{"compound": "CaZnPb", "space_group": "P63mc", "system": "at 0.5 GPa", "method": "SevenNet-l3i5 (machine-learned potential)", "mean atomic volume [Å^3/atom]": 25.5}
{"compound": "As5P3", "space_group": "P1", "method": "rVV10", "G_H [GPa]": 15.85, "E_VRH [GPa]": 40.81, "highest Gamma-point phonon wavenumber of the calculated cell [1/cm]": 341.2, "mixing enthalpy (reference states: P and As, both in space group Cmce) [meV/atom]": 35.46, "ν_VRH": 0.287}